First-principles data

When an isolated Ru adatom on single-layer WSe2 is calculated with r2SCAN+rVV10, the distance to the nearest Se atom (at its lowest site) is 2.36 Å, the height above the clean surface's outermost atom (at its lowest site) is 1.22 Å, the Bader charge (at its lowest site) is 0.19 e and the magnitude of its Hirshfeld spin moment (at its lowest site) is 1.45 μB.